DFT results

PET-OMat-S (machine-learned potential) gives a neutral Te vacancy (4-fold site) in Pd3Te4 in C2/m (28-atom cell, Pd-rich) an E_f of 0.44 eV.
r2SCAN+rVV10 predicts that O_i⁰ in Mo4S3Se2Te3 in Pm, #6 (24-atom supercell, elemental reference states) has an E_f of 0.70 eV.
LAK predicts that Va_Al⁰ (site 3 of 3) in intermetallic Mg5Al9 in R-3m, #166 (56-site supercell, μ_Mg at the Mg-rich limit) (remark: doubtful: it includes the strain energy of another functional's geometry) has an E_f of 0.64 eV.
HSE06 predicts that a neutral W-on-S antisite (site 1 of 5) in WMo2S5Te in P3m1 (63-atom cell, from the pure elements) (remark: doubtful: it includes the strain energy of another functional's geometry) has an E_f of 6.44 eV.
LDA predicts that H_i⁰ in CaPb4S5 (calcium lead sulfide) in I4/m, #87 (40-atom supercell, elemental reference states) (remark: doubtful: it includes the strain energy of another functional's geometry) has an E_f of 0.85 eV.
HSE06 predicts that P_As⁰ (site 2 of 6) in Ga4PAs3 in P3m1, #156 (48-atom supercell, elemental reference states) (remark: doubtful: it includes the strain energy of another functional's geometry) has an E_f of -0.12 eV.
BEEF-vdW predicts that a neutral Bi interstitial in Sn3SbBi3 in P-1 (28-atom cell, from the pure elements) (remark: doubtful: it includes the strain energy of another functional's geometry) has an E_f of 1.76 eV.
HSE06 predicts that a neutral Mo vacancy in NbW3MoC5 in P3m1 (40-atom cell, from the pure elements) (remark: doubtful: it includes the strain energy of another functional's geometry) has an E_f of 6.62 eV.